Computed values

Within HSE06 on r²SCAN geometries, an In atom (bonded to 6 O at 2.11 to 2.43 Å) in non-crystalline InGaZnO4 formed by cooling at 3 kelvin per picosecond (undefected host, quenched structure no. 4) (remark: such values missed their lab check, which had only other elements; a learned potential made the glass) is found to have a ¹¹⁵In C_Q of 99 MHz.

An In atom (bonded to 5 O at 2.13 to 2.18 Å) in amorphous phase of In-Ga-Zn-O with 2:1:3 cation stoichiometry (undefected host, quenched structure no. 1) was studied in r²SCAN with semicore states (remark: such values missed their lab check, which had only other elements; a learned potential made the glass), where its ¹¹⁵In C_Q equals 197 MHz.

Within LAK on r²SCAN geometries, an In atom (neighbours O at 2.05, 2.07, 2.11 and 2.31 Å; H at 1.88 Å; nearest metal Ga at 3.12 Å; 1.88 Å from the defect) at an O vacancy holding one H (charge +1; as H on metal; the missing O was bonded to 4 In; nearest metals In at 2.0 Å, In at 2.3 Å, In at 2.5 Å, In at 2.7 Å and In at 3.6 Å) in amorphous phase of In-Ga-Zn-O with 2:1:1 cation stoichiometry (remark: such values missed their lab check, which had only other elements; a learned potential made the glass) is found to have a ¹¹⁵In C_Q of -134 MHz and an EFG tensor asymmetry of 0.71.

An In atom (bonded to 5 O; 2.61 Å from the defect) at an O vacancy holding two H (charge +2; as one H on metal and a hydroxyl; the missing O was bonded to 3 In and 1 Ga; nearest metals In at 2.2 Å, In at 2.2 Å, In at 2.3 Å, Ga at 2.4 Å and In at 3.1 Å) in amorphous phase of In-Ga-Zn-O with 4:1:1 cation stoichiometry was studied in LAK on r²SCAN geometries (remark: such values missed their lab check, which had only other elements; a learned potential made the glass), where its ¹¹⁵In C_Q equals 65 MHz.

Within HSE06 on r²SCAN geometries, an In atom (bonded to 5 O at 2.09 to 2.22 Å) in In2O3 with an amorphous structure (undefected host, quenched structure no. 2) (remark: such values missed their lab check, which had only other elements; a learned potential made the glass) is found to have a ¹¹⁵In C_Q of 233 MHz.

Within LAK on r²SCAN geometries, an In atom (neighbours O at 2.09, 2.10, 2.16, 2.17, 2.37 and 2.41 Å; nearest metal Ga at 3.14 Å; 2.84 Å from the defect) at interstitial H (charge +1; as a hydroxyl; nearest metals Ga at 2.7 Å, In at 2.8 Å, In at 2.8 Å, In at 2.8 Å and Zn at 2.9 Å) in amorphous In-Ga-Zn oxide (In:Ga:Zn = 3:1:2) (remark: such values missed their lab check, which had only other elements; a learned potential made the glass; includes a lasting rearrangement of the glass) is found to have a ¹¹⁵In C_Q of 325 MHz and an EFG tensor asymmetry of 0.19.

An In atom (bonded to 5 O; 3.76 Å from the defect) at an O vacancy (charge 0; the missing O was bonded to 4 In; nearest metals In at 1.9 Å, In at 2.1 Å, In at 2.3 Å, In at 3.0 Å and Ga at 3.2 Å) in amorphous In-Ga oxide (In:Ga = 3:1) was studied in LAK on r²SCAN geometries (remark: such values missed their lab check, which had only other elements; a learned potential made the glass; it may ionize in a larger cell), where its ¹¹⁵In C_Q equals 248 MHz.